{"formula": "an isolated pair of neutral F and Se atoms", "case": "lowest electronic state found, head-on collision, by centre-of-mass energy", "xc": "scalar-relativistic Hartree-Fock", "remark": "not checked against measurements", "minimum internuclear distance at a collision energy of 1000 eV [Å]": 0.4251, "minimum internuclear distance at a collision energy of 3000 eV [Å]": 0.2775}
{"formula": "an isolated pair of neutral Na and Y atoms", "case": "lowest electronic state found, head-on collision, by centre-of-mass energy", "xc": "scalar-relativistic PBE0", "remark": "not checked against measurements", "minimum internuclear distance at a collision energy of 1000 eV [Å]": 0.4805, "minimum internuclear distance at a collision energy of 3000 eV [Å]": 0.3133}
{"formula": "Ca + Pb system (two neutral atoms in free space)", "case": "lowest state found, impact parameter b = 0, vs. E_cm", "xc": "scalar-relativistic PBE0", "remark": "not checked against measurements", "minimum internuclear distance at a collision energy of 300 eV [Å]": 0.894, "minimum internuclear distance at a collision energy of 1000 eV [Å]": 0.646, "minimum internuclear distance at a collision energy of 3000 eV [Å]": 0.454}
{"formula": "Te + Lu system (two neutral atoms in free space)", "case": "lowest state found, impact parameter b = 0, vs. E_cm", "xc": "scalar-relativistic ωB97M-V", "remark": "not checked against measurements", "minimum internuclear distance at a collision energy of 1000 eV [Å]": 0.737, "minimum internuclear distance at a collision energy of 3000 eV [Å]": 0.543}
{"formula": "Li + Sb system (two neutral atoms in free space)", "case": "lowest state found, impact parameter b = 0, vs. E_cm", "xc": "scalar-relativistic Hartree-Fock", "remark": "not checked against measurements", "minimum internuclear distance at a collision energy of 1000 eV [Å]": 0.335, "minimum internuclear distance at a collision energy of 3000 eV [Å]": 0.2022}
{"formula": "an isolated pair of neutral Co and Br atoms", "case": "lowest electronic state found, head-on collision, by centre-of-mass energy", "xc": "scalar-relativistic r²SCAN", "remark": "not checked against measurements", "minimum internuclear distance at a collision energy of 300 eV [Å]": 0.793, "minimum internuclear distance at a collision energy of 1000 eV [Å]": 0.570, "minimum internuclear distance at a collision energy of 3000 eV [Å]": 0.3961}
{"formula": "H + Re system (two neutral atoms in free space)", "case": "lowest state found, impact parameter b = 0, vs. E_cm", "xc": "scalar-relativistic PBE0", "remark": "not checked against measurements; lacks spin-orbit coupling, which matters here", "minimum internuclear distance at a collision energy of 1 eV [Å]": 1.191, "minimum internuclear distance at a collision energy of 3 eV [Å]": 1.112, "minimum internuclear distance at a collision energy of 10 eV [Å]": 0.955, "minimum internuclear distance at a collision energy of 30 eV [Å]": 0.763, "minimum internuclear distance at a collision energy of 100 eV [Å]": 0.546}
{"formula": "H + Sn system (two neutral atoms in free space)", "case": "lowest state found, impact parameter b = 0, vs. E_cm", "xc": "scalar-relativistic CCSD(T)", "remark": "not checked against measurements", "minimum internuclear distance at a collision energy of 1000 eV [Å]": 0.2016, "minimum internuclear distance at a collision energy of 3000 eV [Å]": 0.1079}
{"formula": "Rb + Tc system (two neutral atoms in free space)", "case": "lowest state found, impact parameter b = 0, vs. E_cm", "xc": "scalar-relativistic MP2", "remark": "not checked against measurements", "minimum internuclear distance at a collision energy of 3000 eV [Å]": 0.4646}
{"formula": "Li + Se system (two neutral atoms in free space)", "case": "lowest state found, impact parameter b = 0, vs. E_cm", "xc": "scalar-relativistic PBE0", "remark": "not checked against measurements", "minimum internuclear distance at a collision energy of 1 eV [Å]": 1.534, "minimum internuclear distance at a collision energy of 3 eV [Å]": 1.423, "minimum internuclear distance at a collision energy of 10 eV [Å]": 1.206, "minimum internuclear distance at a collision energy of 30 eV [Å]": 0.934, "minimum internuclear distance at a collision energy of 100 eV [Å]": 0.667, "minimum internuclear distance at a collision energy of 300 eV [Å]": 0.4674}
{"formula": "O + Rh system (two neutral atoms in free space)", "case": "lowest state found, impact parameter b = 0, vs. E_cm", "xc": "scalar-relativistic MP2", "remark": "not checked against measurements", "minimum internuclear distance at a collision energy of 1000 eV [Å]": 0.4463}
{"formula": "Ti + Xe system (two neutral atoms in free space)", "case": "lowest state found, impact parameter b = 0, vs. E_cm", "xc": "scalar-relativistic ωB97M-V", "remark": "not checked against measurements", "minimum internuclear distance at a collision energy of 1000 eV [Å]": 0.615, "minimum internuclear distance at a collision energy of 3000 eV [Å]": 0.4304}
{"formula": "an isolated pair of neutral V and Cs atoms", "case": "lowest electronic state found, head-on collision, by centre-of-mass energy", "xc": "scalar-relativistic LDA", "remark": "not checked against measurements", "minimum internuclear distance at a collision energy of 1 eV [Å]": 2.073, "minimum internuclear distance at a collision energy of 3 eV [Å]": 1.915, "minimum internuclear distance at a collision energy of 10 eV [Å]": 1.679, "minimum internuclear distance at a collision energy of 30 eV [Å]": 1.426, "minimum internuclear distance at a collision energy of 100 eV [Å]": 1.129, "minimum internuclear distance at a collision energy of 300 eV [Å]": 0.868}
{"formula": "Cr + Os system (two neutral atoms in free space)", "case": "lowest state found, impact parameter b = 0, vs. E_cm", "xc": "scalar-relativistic MP2", "remark": "not checked against measurements; lacks spin-orbit coupling, which matters here", "minimum internuclear distance at a collision energy of 100 eV [Å]": 1.039}
{"formula": "Mn + Rh system (two neutral atoms in free space)", "case": "lowest state found, impact parameter b = 0, vs. E_cm", "xc": "scalar-relativistic CCSD(T)", "remark": "not checked against measurements", "minimum internuclear distance at a collision energy of 1 eV [Å]": 1.723, "minimum internuclear distance at a collision energy of 3 eV [Å]": 1.625, "minimum internuclear distance at a collision energy of 30 eV [Å]": 1.245, "minimum internuclear distance at a collision energy of 100 eV [Å]": 1.014, "minimum internuclear distance at a collision energy of 300 eV [Å]": 0.803, "minimum internuclear distance at a collision energy of 1000 eV [Å]": 0.600}
{"formula": "P + Rh system (two neutral atoms in free space)", "case": "lowest state found, impact parameter b = 0, vs. E_cm", "xc": "scalar-relativistic Hartree-Fock", "remark": "not checked against measurements", "minimum internuclear distance at a collision energy of 1000 eV [Å]": 0.539, "minimum internuclear distance at a collision energy of 3000 eV [Å]": 0.3673}
{"formula": "an isolated pair of neutral Sc and Ga atoms", "case": "lowest electronic state found, head-on collision, by centre-of-mass energy", "xc": "scalar-relativistic MP2", "remark": "not checked against measurements", "minimum internuclear distance at a collision energy of 1000 eV [Å]": 0.523, "minimum internuclear distance at a collision energy of 3000 eV [Å]": 0.3586}
{"formula": "B + Cl system (two neutral atoms in free space)", "case": "lowest state found, impact parameter b = 0, vs. E_cm", "xc": "scalar-relativistic r²SCAN", "remark": "not checked against measurements", "minimum internuclear distance at a collision energy of 1000 eV [Å]": 0.2893, "minimum internuclear distance at a collision energy of 3000 eV [Å]": 0.1617}
{"formula": "an isolated pair of neutral Nb and Hf atoms", "case": "lowest electronic state found, head-on collision, by centre-of-mass energy", "xc": "scalar-relativistic r²SCAN", "remark": "not checked against measurements", "minimum internuclear distance at a collision energy of 300 eV [Å]": 0.931, "minimum internuclear distance at a collision energy of 1000 eV [Å]": 0.699, "minimum internuclear distance at a collision energy of 3000 eV [Å]": 0.517}
{"formula": "an isolated pair of neutral Ar and Ta atoms", "case": "lowest electronic state found, head-on collision, by centre-of-mass energy", "xc": "scalar-relativistic LDA", "remark": "not checked against measurements; lacks spin-orbit coupling, which matters here", "minimum internuclear distance at a collision energy of 1 eV [Å]": 2.101, "minimum internuclear distance at a collision energy of 3 eV [Å]": 1.894, "minimum internuclear distance at a collision energy of 10 eV [Å]": 1.631, "minimum internuclear distance at a collision energy of 30 eV [Å]": 1.368, "minimum internuclear distance at a collision energy of 100 eV [Å]": 1.075}
{"formula": "pair of neutral Au atoms in vacuum", "case": "lowest state found, impact parameter b = 0, vs. E_cm", "xc": "scalar-relativistic r²SCAN", "remark": "not checked against measurements", "minimum internuclear distance at a collision energy of 1 eV [Å]": 1.999, "minimum internuclear distance at a collision energy of 3 eV [Å]": 1.919, "minimum internuclear distance at a collision energy of 10 eV [Å]": 1.761, "minimum internuclear distance at a collision energy of 30 eV [Å]": 1.555, "minimum internuclear distance at a collision energy of 100 eV [Å]": 1.292, "minimum internuclear distance at a collision energy of 300 eV [Å]": 1.041}
{"formula": "W + Ir system (two neutral atoms in free space)", "case": "lowest state found, impact parameter b = 0, vs. E_cm", "xc": "scalar-relativistic Hartree-Fock", "remark": "not checked against measurements; lacks spin-orbit coupling, which matters here", "minimum internuclear distance at a collision energy of 3 eV [Å]": 1.935, "minimum internuclear distance at a collision energy of 10 eV [Å]": 1.672, "minimum internuclear distance at a collision energy of 30 eV [Å]": 1.457, "minimum internuclear distance at a collision energy of 100 eV [Å]": 1.215}
{"formula": "an isolated pair of neutral N and Ca atoms", "case": "lowest electronic state found, head-on collision, by centre-of-mass energy", "xc": "scalar-relativistic PBE0", "remark": "not checked against measurements", "minimum internuclear distance at a collision energy of 3000 eV [Å]": 0.2058}
{"formula": "an isolated pair of neutral Ge and Hg atoms", "case": "lowest electronic state found, head-on collision, by centre-of-mass energy", "xc": "scalar-relativistic ωB97M-V", "remark": "not checked against measurements", "minimum internuclear distance at a collision energy of 1 eV [Å]": 2.081, "minimum internuclear distance at a collision energy of 3 eV [Å]": 1.913, "minimum internuclear distance at a collision energy of 10 eV [Å]": 1.675, "minimum internuclear distance at a collision energy of 30 eV [Å]": 1.433, "minimum internuclear distance at a collision energy of 100 eV [Å]": 1.165, "minimum internuclear distance at a collision energy of 300 eV [Å]": 0.927}